Crystal & Space group & Theory & Remark & Result \\
\hline
LaScTe3 & Pnma & r²SCAN+rVV10 & - & C44 17.2 GPa; C55 32.1 GPa; C66 33.4 GPa \\
barium calcium palladium silicide BaCaPdSi3 & Fmmm & r²SCAN & - & G 35.5 GPa; modulus of elasticity 90.7 GPa; ν 0.28; crystallographic density D$_{x}$ 4.32 g/cm^3; bulk modulus (K) 65.7 GPa; universal anisotropy index A^U 0.77 \\
cubic intermetallic NiPdPtGa & F-43m & r²SCAN & - & shortest Ni–Pd distance 2.60 Å; shortest Ni–Pt distance 2.60 Å; shortest Pd–Ga distance 2.60 Å \\
NaLi2AgS2 & Ibam & r²SCAN & - & sodium electric field gradient (V$_{zz}$) -0.52 ×10²¹ V/m²; asymmetry parameter η of the Na EFG tensor 0.07; magnitude of C$_{Q}$(Na) 1.31 MHz; highest NQR transition frequency for Na 0.654 MHz; lithium electric field gradient (V$_{zz}$) -0.086 ×10²¹ V/m²; asymmetry parameter η of the Li EFG tensor 0.34 \\
tetragonal ordered Cd$_{0.5}$Zn$_{0.5}$SnAs$_{2}$ & I-4 & GW (G0W0@HSE06) & - & theoretical bandgap energy 0.6 eV \\
orthorhombic strontium gold arsenide SrAu$_{2}$As$_{4}$ & Fddd & r²SCAN+rVV10 & - & average Sr Bader charge 1.53 e; average Au Bader charge -0.43 e; average As Bader charge -0.17 e \\
tetragonal strontium gold gallium antimonide Sr$_{2}$Au$_{3}$Ga$_{4}$Sb & P-4m2 & r²SCAN & - & R(450 nm) 56 %; R(550 nm) 54 %; R(633 nm) 58 %; R(650 nm) 58 % \\
orthorhombic intermetallic Zr$_{3}$Cu$_{4}$Sn$_{4}$ & Immm & r²SCAN & - & Zr-4d N(E$_{F}$) per eV per Zr atom 1.31; Cu-3d N(E$_{F}$) per eV per Cu atom 0.084; Sn-5s N(E$_{F}$) per eV per Sn atom 0.016; Sn-5p N(E$_{F}$) per eV per Sn atom 0.13 \\
orthorhombic intermetallic Au$_{2}$Al & Pnma & r²SCAN & - & average interband ε₂ between 800 and 2500 nm 45 \\
orthorhombic intermetallic LaRhGa$_{3}$ & Cmcm & r²SCAN & - & width of the photon-energy range with hyperbolic dispersion 0.00 eV; average interband ε₂ between 800 and 2500 nm 37 \\
Sc3AuGa2 & P4/mmm & r²SCAN & metallic, and in good metals electrons carry most of the heat & bulk/shear modulus ratio 2.45; longitudinal sound velocity v$_{L}$ 4.56 km/s; transverse sound velocity 2.35 km/s; average sound speed v$_{avg}$ 2.63 km/s; Debye temperature 293 K; κ$_{min}$ 0.72 W/m·K \\
monoclinic Ag$_{3}$SeF & P2$_{1}$/c & r²SCAN & - & 4d orbital population per Ag atom (occupied states) 9.8; occupied Ag 4d band centre relative to the VBM -3.67 eV; 4p orbital population per Se atom (occupied states) 4.7; occupied Se 4p band centre relative to the VBM -3.02 eV; 2p orbital population per F atom (occupied states) 5.7; occupied F 2p band centre relative to the VBM -4.28 eV \\
L12-ordered CoNi$_{3}$ & - & r²SCAN & - & interband ε$_{2}$ at 3 eV 10; interband ε$_{2}$ at 5 eV 3.7 \\
orthorhombic Cs$_{7}$SbH$_{2}$Br$_{2}$ & Imm2 & r²SCAN+rVV10 & - & average Bader volume of Cs 44.0 Å³; average Bader volume of Sb 87.5 Å³; average Bader volume of H 22.0 Å³; average Bader volume of Br 45.3 Å³ \\
monoclinic iron thorium chloride FeThCl$_{6}$ & C2/c & r²SCAN+U+rVV10 & - & electron effective mass m* (in-plane) 20 m_0; electron DOS mass m$_{de}$ 18 m_0; effective density of states at the conduction band edge at 300 K 1.9e+21 cm^-3; gap to the next-higher conduction band in the same spin channel 0.12 eV; intralayer hole effective mass 39 m_0; m$_{h}$* (DOS) 18 m_0 \\
tetragonal intermetallic HfPd$_{6}$Al & P4/mmm & r²SCAN & - & d$_{NN}$(Pd–Pd) 2.75 Å; shortest Pd–Al distance 2.76 Å; shortest Hf–Pd distance 2.79 Å \\